First-principles data

When the reaction Hf(NH3)* + 4 F* → Hf vacancy + HfF4(NH3)(g) at a top Hf atom (originally bonded to 6 F; already out on the surface, 6.3 Å from its lattice site) on fluorinated monoclinic HfO2(-111), with 18.3 F per nm² (in a rebuilt form of the surface, 1.31 nm² cell) is calculated with HSE06-D3(BJ)//r2SCAN+rVV10 (remark: not checked against measurements; the surface has many rebuilt forms, and lower ones may exist; the surface is metastable, as it has a lower form), the E_des(etch product) is 2.82 eV.